LDA on r²SCAN+rVV10 geometries gives a t-HfO2 (101) slab in vacuum (P42/nmc, 3 cation layers) (pristine surface, indexed using lattice parameters 3.6, 3.6 and 5.2 Å) (remark: not checked against measurements; it may have no barrier to the lower form; only metastable) a surface energy (mean of both faces) of 1.5 J/m², an energy relative to the bulk monoclinic (P21/c) phase of 797.5 meV per cation and a magnitude of the difference between its faces' vacuum levels of 0.00 eV.